Simulation summary

[r2SCAN] KSb2O4H2Te2 (space group R-3, no. 148): energy spacing of the two uppermost valence bands = 0.00 eV
[r²SCAN+rVV10] C18H18N4O10S2 (space group P-1): energy spacing of the two uppermost valence bands = 0.03 eV
[r²SCAN+rVV10] Ag2ZrCl6 (space group R-3): energy spacing of the two uppermost valence bands = 0.00 eV
[r²SCAN+rVV10] C12H10Cl2N2S2 (space group Cc, no. 9): energy spacing of the two uppermost valence bands = 0.00 eV
[r²SCAN+rVV10] CaLaAuSe3 (space group Cmcm): energy spacing of the two uppermost valence bands = 0.02 eV
[r2SCAN] Mg2TiSiN4 (space group Pmn2_1, no. 31): energy spacing of the two uppermost valence bands = 0.00 eV
[r2SCAN] Rb2AsOF5 (space group I4mm, no. 107): energy spacing of the two uppermost valence bands = 0.00 eV
[r²SCAN+rVV10] K2Ge3Cl8 (space group C2/m, no. 12): energy spacing of the two uppermost valence bands = 0.00 eV